Compound & Symmetry & Functional & Result \\
\hline
PtGeTe & Pca21 & r2SCAN+rVV10 & density 10.61 g/cm³; energy above competing phases 9 meV/atom; cohesive energy 4.73 eV/atom \\
Ti10Ge5N18 & Cm & r²SCAN & density 5.12 g/cm³; energy above competing phases 68 meV/atom; cohesive energy 5.81 eV/atom; states at Fermi level 0.19 per eV per atom \\
K3ScV2O8 & P-3m1 & r²SCAN & density 3.06 g/cm³; energy above competing phases -32 meV/atom; cohesive energy 5.55 eV/atom \\
InAlSiS4 & I222 & GGA-PBEsol & density 2.91 g/cm³; energy above competing phases 7 meV/atom \\
Mn16Ni3ZnBi8 & P422 & r²SCAN & density 8.46 g/cm³; energy above competing phases 27 meV/atom; cohesive energy 3.12 eV/atom; states at Fermi level 0.21 per eV per atom \\
BaLaGe2 & Pmmn & r²SCAN & density 5.86 g/cm³; cohesive energy 4.24 eV/atom; states at Fermi level 0.579 per eV per atom \\
Ti3Ru6AlSi2 & Immm & r²SCAN & density 8.57 g/cm³; energy above competing phases 62 meV/atom; cohesive energy 6.27 eV/atom; states at Fermi level 0.32 per eV per atom \\
Zn3(OH)2Se2 & Fdd2 & r2SCAN+rVV10 & density 4.76 g/cm³; energy above competing phases 92 meV/atom; cohesive energy 3.32 eV/atom \\
Rb4Sr2ZrNbO7N & Pc & r2SCAN+rVV10 & density 5.05 g/cm³; energy above competing phases 45 meV/atom; cohesive energy 5.25 eV/atom \\
Zn2AuScO4 & P-3m1 & r²SCAN & density 7.09 g/cm³; energy above competing phases 13 meV/atom; cohesive energy 4.75 eV/atom \\
ScAl & Pm-3m & GGA-PBEsol & density 3.17 g/cm³; states at Fermi level 0.53 per eV per atom \\
MgNb8C6As4 & P2/m & r²SCAN & density 6.85 g/cm³; energy above competing phases 117 meV/atom; cohesive energy 6.38 eV/atom; states at Fermi level 0.50 per eV per atom \\
Mg32Pt17 & P-4m2 & r²SCAN & density 7.83 g/cm³; energy above competing phases 30 meV/atom; cohesive energy 3.81 eV/atom; states at Fermi level 0.32 per eV per atom \\
W8TcSi & P4mm & r²SCAN & density 17.27 g/cm³; energy above competing phases 77 meV/atom; cohesive energy 7.49 eV/atom; states at Fermi level 0.41 per eV per atom \\
Rb2Sc6Se9 & P-31m & r²SCAN & density 4.28 g/cm³; energy above competing phases 10 meV/atom; cohesive energy 4.74 eV/atom; states at Fermi level 0.32 per eV per atom \\
Zr2CN & P63/mmc & r²SCAN & density 6.70 g/cm³; energy above competing phases 287 meV/atom; cohesive energy 7.19 eV/atom; states at Fermi level 0.35 per eV per atom \\
Co3Ni2Pt4 & C2/m & r²SCAN & density 15.18 g/cm³; energy above competing phases 57 meV/atom; cohesive energy 5.21 eV/atom; states at Fermi level 0.87 per eV per atom \\
ScCu24Al7 & Pm-3m & r²SCAN & density 7.41 g/cm³; energy above competing phases 37 meV/atom; cohesive energy 4.01 eV/atom; states at Fermi level 0.35 per eV per atom \\
RaSc2Os & P4/nmm & r²SCAN & density 6.18 g/cm³; cohesive energy 4.69 eV/atom \\
Zn21S20 & Cm & r²SCAN & density 4.18 g/cm³; energy above competing phases 38 meV/atom; cohesive energy 3.12 eV/atom \\
FeAlN & P4/nmm & r²SCAN & density 5.35 g/cm³; energy above competing phases 437 meV/atom; cohesive energy 5.00 eV/atom; states at Fermi level 0.27 per eV per atom \\
LaGe & Cmcm & r²SCAN & density 6.50 g/cm³; cohesive energy 4.84 eV/atom; states at Fermi level 0.559 per eV per atom \\
PdSbO4 & P21/c & r²SCAN & density 6.94 g/cm³; energy above competing phases -2 meV/atom; cohesive energy 4.05 eV/atom \\
NaWSiBP4 & R3m & r²SCAN & density 4.67 g/cm³; energy above competing phases 91 meV/atom; cohesive energy 4.55 eV/atom \\